First-principles data

HfCoNiSi<sub>2</sub> (I-4m2, #119) by vdW-DF-cx => density of electronic states g(E) within roughly 0.2 eV on either side of the Fermi level 0.749 states/eV per atom, max. atomic spin moment m<sub>s</sub> 0.000 Bohr magnetons